Simulation summary

crystal, symmetry, method, result
Bi4O7, Pnma, r²SCAN, ion-clamped dielectric constant 6.70
ScCrS3, #5, r²SCAN, calculated smallest valence-to-conduction band separation at the same k-point 1.22 eV
MoTc2Si2, #107, PBEsol, V/N 13 Å^3/atom
Ca2PtCuP2, #187, r2SCAN+rVV10, "transparency bandwidth above the lowest plasmon energy 0.00 eV; spectral bandwidth of optical hyperbolicity 0.67 eV; CIE 1976 a,b chroma 7; color coordinate L* 68; colour coordinate a* -2; b* 7"
LaPt2Cd3, #191, r²SCAN, volumetric mass density 11.18 g/cc; E_compound − E_competing phases 87 meV/atom; cohesive energy per atom 3.68 eV per atom; electronic DOS g(EF) 0.49 per eV per atom
SrIrSi, P213, "PBEsol, harmonic", "lowest Γ-point optical phonon frequency (PBEsol, negative if imaginary) 47 cm^-1; PBEsol wavenumber of the highest mode at q = 0 with no LO-TO correction 399 cm^-1; minimum phonon wavenumber over wave vectors that double the unit cell (DFT-PBEsol, negative when imaginary) 27 cm^-1; PBEsol minimum phonon frequency ω_min (negative if imaginary, otherwise set to 0) 0 cm^-1; maximum lattice vibrational frequency at the PBEsol level 401 cm^-1; ⟨ωph⟩ from PBEsol 165 cm^-1"
LiYMgSb2, #156, "r2SCAN, of the electrons alone, at long wavelengths", real part of the refractive index 3.370; birefringence magnitude 0.105
Cs6InPb8, #148, "r2SCAN+rVV10, from the Fermi surface", average plasma frequency ωp 2.24 eV